hexagonal Pb3InZr5 (P63/mcm, hexagonal) (r²SCAN geometry) was studied in LAK, where its mean Fermi velocity equals 3.53 ×10⁵ m/s.